DFT results

| Formula | Symmetry | System | Theory | Remark | Result |
|---|---|---|---|---|---|
| TiW3 | Fm-3m, No. 225 | dilute Ga impurity | DFT-r2SCAN | it replaces W; with a chemical potential of -0.11 eV for the replaced atom | solution enthalpy referenced to the pure solute element -0.39 eV |
| wolframite-type ScTaO4 | P2/c, No. 13 | F_O, Wyckoff site 4g, x = 0.24, y = 0.12, z = 0.59 | DFT-HSE06 | - | photoluminescence linewidth at 300 K for recombination of a valence-band hole with the defect in charge state 0 0.73 eV |
| scheelite-type LuVO4 | I41/a, No. 88 | F_O | DFT-HSE06 | - | (+/0) CTL above the VBM 2.40 eV; (+/0) CTL below the CBM 1.78 eV |
| BaCu2F8(2 0 -1) slab | C2, No. 5 | terminated by F over F and Cu, from the bulk band edges | DFT-r2SCAN | - | electron affinity 7.58 eV |